At the r²SCAN+SOC level, a neutral fluorine monovacancy (V(F)) (3-fold site) in MgAgF4 (P21/c) (24-atom cell, μi = μi(pure element)) (remark: doubtful: it includes the strain energy of another functional's geometry) shows a formation energy E_f of 2.11 eV.
According to vdW-DF, substitutional iridium on the rhodium site (Ir(Rh)) in LiRhF6 (R-3) (site fraction 1/4) has a D(E) averaged from about 0.4 eV below to about 0.4 eV above EF of 0.514 states/eV per atom, a spin polarization near the Fermi level of -82.68 %, a net magnetic moment of the simulation cell (spin only) of 8 μ_B and a highest spin moment of any atom of 1.299 μ_B.
According to DFT-HSE06, the (110) surface of ZnGaBi (F-43m) (18.6 Å film) has a calculated band gap of 0.00 eV.
According to PET-OMAD-S (machine-learned potential), MgCd3Ta4Cu16 (P-43m) has a bulk modulus K of 146 GPa.
At the DFT (LDA) level, the (100) surface of YRh2As2 (P4/nmm) (8.3 Å film) shows a D(E) averaged from about 0.2 eV below to about 0.2 eV above EF of 0.598 states/eV per atom.
According to DFT-PBEsol, a (010)-oriented surface of MgCN2 (Pnma) (6.5 Å thick film) has a VBM depth below vacuum of 5.80 eV.
At the r²SCAN+rVV10 level, a (11-20)-oriented surface of PdNiF6 (R-3) (12.3 Å thick film) shows a magnetic moment of 0.25 μB per atom.
At the DFT-PBEsol level, a (11-20)-oriented surface of NbMoRuC (P-6m2) (7.5 Å thick film) shows a surface energy of 2.90 J/m².
According to r²SCAN+D3(BJ)-ATM, a sheet of Ti2CF2 has a D(E) averaged from about 0.4 eV below to about 0.4 eV above EF of 0.326 states/eV per atom.
According to DFT-r2SCAN, a neutral gallium monovacancy (V(Ga)) (site 2 of 2) in MgIr4NiGa2 (P4/mmm) (32-atom simulation cell) has an average outward displacement of the defect's nearest neighbors of -0.001 angstrom and a maximum host-atom displacement Δr_max of 0.049 angstrom.
According to DFT-r2SCAN, Hf2ZnC (P63/mmc) has a D(E) averaged from about 0.2 eV below to about 0.2 eV above EF of 0.454 states/eV per atom.
At the PET-OMAD-S (machine-learned potential) level, substitutional cadmium on the silver site (Cd(Ag)) in NbPd9Ag2 (P4/mmm) (site fraction 1/4) shows a substitutional energy of -1.01 eV.
At the DFT-r2SCAN level, a neutral titanium monovacancy (V(Ti)) in YTi2Rh2 (I4/mmm) (25-atom simulation cell) shows an average outward displacement of the defect's nearest neighbors of 0.076 angstrom and a maximum host-atom displacement Δr_max of 0.099 angstrom.
According to DFT-r2SCAN, a (11-20)-oriented surface of LaTlSeTe (R3m) (11.2 Å thick film) has a surface energy of 0.55 J/m².
At the DFT-r2SCAN level, substitutional oxygen on the nitrogen site (O(N)) in La3AlN (R-3m) (site fraction 1/7) shows a D(E) averaged from about 0.4 eV below to about 0.4 eV above EF of 0.507 states/eV per atom.
According to DFT (LDA), a neutral tellurium-on-gallium antisite defect (Te(Ga)) in Ga2SiTe (I-42d) (64-atom simulation cell) has a calculated largest eigenvalue gap in the neighborhood of the Fermi level of 0.334 eV and a calculated energy gap between occupied and unoccupied states of 0.000 eV.
According to SOGGA, YbPdTl (P31m) has a D(E) averaged from about 0.4 eV below to about 0.4 eV above EF of 0.425 states/eV per atom.
At the r²SCAN+D4 level, a (11-20)-oriented surface of NaHS (R3m) (11.1 Å thick film) shows a surface energy of 0.35 J/m².
According to DFT-r2SCAN, a (11-20)-oriented surface of NaTbS2 (R-3m) (4.0 Å thick film) has a highest spin moment of any atom of 5.945 μ_B.
At the r²SCAN+SOC level, a (010)-oriented surface of NbRuP (Pnma) (5.6 Å thick film) shows a D(E) averaged from about 0.2 eV below to about 0.2 eV above EF of 0.560 states/eV per atom.
According to DFT-r2SCAN, substitutional carbon on the nitrogen site (C(N)) (next to 2 In and 4 Sc) in ordered Sc0.75In0.25N (I4/mmm) (x_C = 25%) has a lattice constant a of 4.551 angstrom, a lattice constant c of 9.351 angstrom, an avg. dopant–NN distance (6 neighbors) of 2.308 angstrom and a relative change in volume per atom of 2.666 %.
According to AM05, Cu2NbVO6 (R3) (remark: doubtful: it includes the strain energy of another functional's geometry) has a formation enthalpy of -1.93 eV/atom.
At the TM level, a (100)-oriented surface of AuSn (Pnma) (8.7 Å thick film) shows a D(E) averaged from about 0.2 eV below to about 0.2 eV above EF of 0.483 states/eV per atom.
According to DFT-r2SCAN, the (010) surface of Sc2GaTe (Cmcm) (11.0 Å film) has a calculated band gap of 0.00 eV.